{"formula": "BaSr3O3", "sg": "Imm2", "case": "+1% biaxial strain in the (001) plane", "xc": "PBE0", "theoretical electronic band gap [eV]": 1.2}
{"formula": "C6N6O3", "sg": "#4", "xc": "DFT (LDA)", "remark": "doubtful", "hole conductivity effective mass (directional harmonic mean) [m_0]": 5.309}
{"formula": "CoCl2", "sg": "#164", "xc": "r²SCAN+rVV10", "bulk modulus K [GPa]": 30, "experiment": "CoCl2 (R-3m): bulk modulus 22.9 GPa"}
{"formula": "HgAgKS2", "sg": "#12", "case": "+1.5% (010) biaxial strain", "xc": "SevenNet-l3i5 (machine-learned potential)", "E_strain [meV per atom]": 1.315, "mean in-plane stress σ∥ (positive = tensile) [GPa]": 0.479}
{"formula": "Bi5SbS4Te5", "sg": "#156", "xc": "DFT (LDA)", "remark": "doubtful: the gap is so narrow that the bands may be crossed or inverted", "theoretical electronic band gap [eV]": 0.1}
{"formula": "CoFe5Mn2", "sg": "#99", "xc": "MEAM (force field)", "lowest Γ-point phonon frequency excluding acoustic modes (imaginary reported as negative) [cm-1]": 103.5}
{"formula": "PbMn2Cl6", "sg": "P-31m", "xc": "DFT (PBEsol)", "bulk modulus K [GPa]": 39}
{"formula": "ScB2N3", "sg": "#176", "case": "at the lattice parameters of AlB2N3", "xc": "GW (G0W0 from r²SCAN)", "theoretical min. direct gap [eV]": 3.262}
{"formula": "W3VMn8", "sg": "P3m1", "case": "+1.2% biaxial strain in the (0001) plane", "xc": "DFT (r2SCAN)", "theoretical electronic band gap [eV]": 0.0}
{"formula": "YIn2BiTe6", "sg": "#8", "xc": "r²SCAN+D3(BJ)", "ΔHf [eV per atom]": -0.6}
{"formula": "CsHSe", "sg": "#11", "xc": "hybrid DFT (HSE06)", "ΔHf [eV per atom]": -0.8, "experiment": "CsHSe (Pm-3m): formation enthalpy -36.7 kcal/mol (298 K)"}
{"formula": "Sb3Se4", "sg": "#166", "case": "[11-20] axis strained uniaxially by -2.4%", "xc": "HSE06+D3(BJ)", "theoretical electronic band gap [eV]": 0.0}